DFT results

In2MoO6 [P42/mnm] was studied in r2SCAN+rVV10, where its shear modulus equals 72 GPa and its E equals 191 GPa.

Within r2SCAN+rVV10, Pb3Te2Br2 [R-3m] is found to have a shear modulus of 13 GPa and an E of 34 GPa.